DFT results

We ran LDA on CdSc₂S₄ (P1) and found that its ΔHf is -1.4 eV/atom.
We ran PET-OMAD-S (machine-learned potential) on Cd₃HgTe₄ (P3m1) and found that its ΔHf is -0.3 eV/atom.
When Co2Ni2SiGe3 (Pm) is calculated with PBEsol, the ΔHf is -0.4 eV/atom.
When CoFe (P6̄m2) is calculated with PBE (remark: doubtful: a missing or small moment may come from starting with too little spin, or none), the ΔHf is 0.2 eV/atom.
We ran PBEsol on Ru₄CSi₃ (R3) and found that its ΔHf is -0.3 eV/atom.
When ZrWSi4 (F222) is calculated with PBEsol, the ΔHf is -0.5 eV/atom.
We ran MACE-MPA-0 (machine-learned potential) on WMo₂N₃ (P6̄m2) and found that its ΔHf is -0.3 eV/atom.
When YScGaN₃ (Imm2) is calculated with PBE (remark: doubtful: it includes the strain energy of another functional's geometry), the ΔHf is -1.1 eV/atom.
We ran PET-OMat-S (machine-learned potential) on CrNiB₈ (C2/m) and found that its ΔHf is 0.0 eV/atom.
We ran PBE on Hf₄ZrCoBi₉ (P4/n) and found that its ΔHf is -0.1 eV/atom.
We ran PBEsol on MgSiN2 (P-6m2) (remark: doubtful) and found that its ΔHf is 0.4 eV/atom.
We ran r2SCAN on hexagonal Ni₂In (P6₃/mmc) (remark: doubtful: it includes the strain energy of another functional's geometry) and found that its ΔHf is 0.0 eV/atom.